| formula | space group | functional | formation energy [eV/atom] |
|---|---|---|---|
| monoclinic NbB3 | C2/c | r2SCAN+rVV10 | -0.5 |
| orthorhombic TmCoGe | Pnma | DFT-PBEsol | -0.8 |
| tetragonal CsCuO | I4/mmm | hybrid DFT (HSE06) | -1.0 |
| trigonal NiGa2Se4 | P-3m1 | DFT (r2SCAN) | -0.6 |